Simulation summary

the gas-phase electron-impact dissociative ionization Ag(NH3) + e⁻ → Ag⁺ + NH3 + 2e⁻ was studied in B2GP-PLYP-D3(BJ)//ωB97X-D3(BJ) (remark: not checked against measurements), where its thermochemical reaction threshold ΔE(0 K) equals 7.79 eV.
the gas-phase dissociative ionization e⁻ + RuF2(NH2) → RuF2⁺ + NH2 + 2 e⁻ was studied in B2GP-PLYP-D3(BJ)//ωB97X-D3(BJ) (remark: not checked against measurements; a ground state's spin is unsure), where its thermochemical reaction threshold ΔE(0 K) equals 12.50 eV.
Within r²SCAN, an O atom (bonded to 3 In and 1 Zn; 3.67 Å from the defect) at an O vacancy (charge +2; the missing O was bonded to 1 In, 1 Ga and 1 Zn; nearest metals Zn at 2.0 Å, Ga at 2.5 Å, In at 2.5 Å, Zn at 3.2 Å and Ga at 3.6 Å) in amorphous In-Ga-Zn oxide (In:Ga:Zn = 4:2:3) (remark: not checked against measurements; a learned potential made the glass; without the cell's charged background, about 0.2 eV higher per unit of positive charge; with the core hole its sign may differ) is found to have an initial-state contribution to the O 1s binding energy shift from the average over O atoms in the defect-free film of -0.03 eV and an initial-state O 1s core-level shift (CLS) from the same atom's binding energy in the pristine structure of 0.46 eV.
Within BEEF-vdW on rev-vdW-DF2 geometries, an ordered monolayer of the amine C4H11N (R-NH2 → RNH2*, R = butyl) on bare monoclinic ZrO2(-111) (4.51 molecules per nm², 2 per cell) (remark: this kind of calculation missed its lab check; such changes were mostly too negative) is found to have a WF shift vs. uncoated substrate (flat-band vacuum-level step) of -2.47 eV.